Calculated properties

We ran r²SCAN on a single Ar atom inserted into amorphous TiSi (mean value for the set of cells) (remark: not checked against measurements; the chain of hops may not join up in DFT; a learned potential made the glass) and found that its zero-point correction to the activation energy of permeation (from Ar gas) is 0.04 eV.